Calculated properties

DFT-HSE06 predicts that a substitutional gold impurity adjacent to chromium in an interstitial position in silicon (charge +1, spin 1, about C3v symmetry, nucleus: Si with 4 Si at 2.34 to 2.41 Å and 1 Cr at 2.50 Å, 2.5 Å from the atom with the most spin, mean of 3 alike) (remark: may be spin-contaminated; the isotropic part lacks core polarization) has a ²⁹Si isotropic hf coupling (A_xx + A_yy + A_zz)/3 of 20.9 MHz and a ²⁹Si dipolar hyperfine coupling T (A∥ = a_iso + 2T) of 2.58 MHz.
binary-encounter-Bethe (BEB) theory on G0W0 levels//ωB97X-D3(BJ) predicts that gaseous Ru(EtCp)Et (name: ethyl(ethylcyclopentadienyl)ruthenium) (remark: not checked against measurements) has an electron-impact total ionization cross section (TICS) at 50 eV of 31.7 Å², an electron-impact total ionization cross section (TICS) at 70 eV of 33.0 Å², an electron-impact total ionization cross section (TICS) at 100 eV of 31.7 Å², an electron-impact total ionization cross section (TICS) at 200 eV of 24.9 Å², an electron-impact total ionization cross section (TICS) at 500 eV of 14.5 Å² and an electron-impact total ionization cross section (TICS) at 1000 eV of 8.74 Å².
rev-vdW-DF2 gives the band of the O-H stretch of weakly hydrogen-bonded OH bonded to Al and Si (one mode per cell) at the reacting site before the step Al-O-H* + HfCl4 → Al-O-HfCl3* + HCl (earlier: AlMe3 monomer binds at O-H and loses Me as CH4, then H2O replaces the grafted group's Me with OH, releasing CH4 (twice)) on α-cristobalite SiO2(101) with 4.9 single silanols per nm² (1.6 nm² cell) a mean length of the bonds involved in the stretch of 0.989 Å.
ωB97M-V/SMD//B3LYP-D4 gives the second intermediate (Int2) in aqueous HF/H3O⁺ cleavage of the Si-N bond in the SiF3-N(CH3)2 SiCN cluster model (3 further explicit waters, etchant at 1 mol/L, its parts already together, associative path; at this point: adduct) a bond order (Wiberg) of the Si–N linkage to the departing fragment of 0.46, an IAO partial charge of the central Si of 1.97 e, a leaving N atom charge (IAO) of -0.47 e and a Wiberg bond index of the newly formed Si–O bond of 0.42.
binary-encounter-Bethe (BEB) theory on G0W0 levels//ωB97X-D3(BJ) predicts that gaseous c-C4H2F4 (name: 3,3,4,4-tetrafluorocyclobutene) (remark: not checked against measurements) has an electron-impact total ionization cross section (TICS) at 100 eV of 11.8 Å², an electron-impact total ionization cross section (TICS) at 200 eV of 10.5 Å², an electron-impact total ionization cross section (TICS) at 500 eV of 6.75 Å² and an electron-impact total ionization cross section (TICS) at 1000 eV of 4.26 Å².
HSE06 (relaxed in HSE06) gives F_O in amorphous In-Zn oxide (In:Zn = 1:2) (at an O site originally bonded to Zn at 1.95 Å, In at 2.15 Å, In at 2.23 Å, Zn at 2.46 Å, In at 2.48 Å) (remark: a learned potential made the glass; not checked against measurements; one site in one model; one of its charges may have a lower form) a (+/−) level's depth below the conduction band minimum of -1.68 eV.
HISS predicts that F on O's site next to interstitial H in wurtzite ZnO in P63mc (net spin 1 μB at charge +1 and 0 μB at charge 0) (remark: one charge is never the lowest (negative U); the pair isn't bound at some charges; such values missed their lab check) has a vertical PL energy, conduction band electron captured by the defect at q = +1 of 0.23 eV, a vertical photoionization energy for electron emission from charge state 0 of 3.32 eV, an E_em for hole capture at q = 0 (vertical, if radiative) of 0.14 eV and an optical ionization energy (vertical) for hole detrapping from charge +1 of 3.23 eV.
DFT-r2SCAN gives an O atom (bonded to 4 Zn; 2.41 Å from the defect) at interstitial H (charge -1; as a hydroxyl; nearest metals Zn at 2.5 Å, In at 2.5 Å, Zn at 2.5 Å, In at 2.9 Å and Zn at 3.1 Å) in amorphous ternary oxide containing indium and zinc in a mole ratio of 2 to 1 (remark: not checked against measurements; a learned potential made the glass; it may ionize in a larger cell; metals trap two of the electrons, and in HSE06 such forms are almost never as stable as charge +1; without the cell's charged background, about 0.2 eV higher per unit of positive charge; with the core hole its sign may differ) an O 1s XPS binding energy shift (initial-state approximation) referenced to the mean of all O sites in the defect-free film of -0.01 eV and an initial-state O 1s core-level binding energy shift relative to the same atom in the defect-free structure of 0.10 eV.
harmonic transition-state theory on r2SCAN+rVV10//rev-vdW-DF2 gives the reaction SiH(CH3)3* → SiH(CH3)2* + CH3* on Ru(0001) precovered with 2.5 acac per nm² (1.59 nm² cell, acac: acetylacetonate) (remark: the same calculation in rev-vdW-DF2 missed its lab check on clean surfaces' barriers; the saddle has no imaginary mode on a rigid slab; DFT didn't follow the whole path; an earlier saddle may be higher; may be too fast, as any rise to the separated fragments isn't counted) a base-10 logarithm of the forward reaction rate constant in s⁻¹ at 200 °C of 5.3, a base-10 logarithm of the forward reaction rate constant in s⁻¹ at 300 °C of 6.1 and a base-10 logarithm of the forward reaction rate constant in s⁻¹ at 400 °C of 6.6.
rev-vdW-DF2 gives the bond-breaking step that turns adsorbed CH3C(CH3)C(CH3)CH3 into adsorbed CH3C(CH2)C(CH3)CH3 plus hydrogen adatom on Al/Ru-terminated RuAl(110) (remark: this method missed its lab check) a barrier height from the adsorbed reactant to the transition state of 0.38 eV and an apparent activation energy relative to the gas-phase reactant of -0.80 eV.
DFT-r2SCAN gives a Zn atom (with a share of the trapped electrons; neighbours O at 1.91 and 1.97 Å; nearest metal Ga at 2.41 Å; 2.61 Å from the defect) at interstitial H (charge -1; as a hydroxyl; nearest metals Zn at 2.4 Å, Ga at 2.5 Å, Ga at 2.6 Å, Zn at 2.6 Å and Ga at 2.9 Å) in amorphous ternary oxide containing gallium and zinc in a mole ratio of 1 to 1 (remark: such values missed their lab check; a learned potential made the glass; metals trap two of the electrons) a nuclear quadrupole coupling constant C_Q of ⁶⁷Zn of 44.4 MHz and an EFG tensor asymmetry of 0.39.
r2SCAN+rVV10 gives polar orthorhombic (Pca21) Hf0.5Zr0.5O2 with Sr on 3.12% of the cation sites and compensating vacancies on 1.56% of the O sites ((111) film at -1% biaxial strain, one quasi-random Zr16Hf15SrO63 cell, uniform polarization reversal with oxygen crossing the cation planes, through Pbcm) an anion switching displacement relative to the cations (mean) of 0.670 Å and an effective charge of an anion over its travel of -2.02 e.
harmonic transition-state theory on rev-vdW-DF2 predicts that the reaction Mo(N(CH3)2)3(NH3)* → Mo(HN(CH3)2)(N(CH3)2)2(NH2)* on Mo/N-terminated β-Mo2N(001) (remark: this method missed its lab check on barriers; only an estimate, as no saddle converged; further bonds break past the saddle) has a base-10 logarithm of the forward reaction rate constant in s⁻¹ at 200 °C of 2.5, a base-10 logarithm of the forward reaction rate constant in s⁻¹ at 300 °C of 4.3, a base-10 logarithm of the forward reaction rate constant in s⁻¹ at 400 °C of 5.6 and a log10 of the reverse rate constant in s⁻¹ at 300 °C of 0.2.
DFT-HSE06 predicts that an aluminum dopant on a zirconium site adjacent to a gallium dopant on a zirconium site in monoclinic zirconium oxide (charge -1, spin 1/2, about C1 symmetry, nucleus: Zr with 7 O at 2.05 to 2.35 Å, 4.89 Å from the atom with the most spin) (remark: this charge is never the stable one) has a quadrupolar coupling constant of ⁹¹Zr of -39.7 MHz, an asymmetry parameter of the electric-field-gradient (EFG) tensor of 0.76 and a net spin within the atom's Voronoi cell of 0.001 electrons.
r2SCAN-D4/SMD//B3LYP-D4 predicts that the aqueous cleavage of the Hf-O bond of Hf(OH)F2-OHf(OH)3 (a cluster model of HfO2) by F⁻ (3 further explicit waters, etchant at 1 mol/L, a path on which the metal first binds the new group) (remark: this method missed its lab check; the change with temperature is unreliable; the metal has fewer neighbors than in many solids, so may react far more easily than its film; the metal may hold too few waters; ωB97M-V's barriers on metals are below measured ones; forms with a further bridge, which can be much lower, were left out) has a log10 of the Eyring rate constant per bond (s⁻¹) at 80 °C and 1 M etchant of 2.7.
LAK on r2SCAN geometries gives an O atom (bonded to 4 Zn; 3.29 Å from the defect) at an O vacancy (charge 0; the missing O was bonded to 1 In and 3 Zn; nearest metals Zn at 1.5 Å, Zn at 1.5 Å, In at 2.1 Å, Zn at 2.5 Å and Zn at 3.0 Å) in amorphous ternary oxide containing indium and zinc in a mole ratio of 1 to 3 (remark: such values missed their lab check; a learned potential made the glass; it may ionize in a larger cell) a ¹⁷O quadrupolar coupling constant C_Q of -2.17 MHz.